Calculated properties

Q: What does r2SCAN+rVV10 give for tetragonal (P4mm) PbZr<sub>0.5</sub>Ti<sub>0.5</sub>O<sub>3</sub>(001) sandwiched between short-circuited Ag(001) electrodes (16 cation planes thick, ending in (Zr,Ti)O2 below and PbO above, ordered alloy, fcc Ag strained to fit the film, single domain, polarized toward the top interface, at the interface that the polarization points away from) (remark: not checked against measurements)?
A: The N<sub>contacts</sub>/A for Ti(film)–Ag(electrode) is 12.6 per nm², the min. contact length (film Ti to electrode Ag) is 3.28 Å and the mean contact distance between the film's titanium and the electrode's silver atoms is 3.28 Å.